{"compound": "tetragonal Al2 Mo1 Ni3", "space_group": "P4/mmm", "method": "DFT (PBEsol)", "compression modulus [GPa]": 200}
{"compound": "orthorhombic Ba1 O4 Y2", "space_group": "Cmcm", "system": "fixed BaLa2O4 cell", "method": "DFT (PBEsol)", "wavenumber of the lowest-lying optical phonon at the Brillouin zone centre (negative if imaginary) [cm⁻¹]": -118.6}
{"compound": "cubic Ni2 Sb1 Zn1", "space_group": "Fm-3m", "method": "r2SCAN meta-GGA", "wavenumber of the lowest-lying optical phonon at the Brillouin zone centre (negative if imaginary) [cm⁻¹]": 117.7}
{"compound": "Ta2S5", "space_group": "C2/c", "method": "DFT (PBEsol)", "volume [Å3/atom]": 20.5}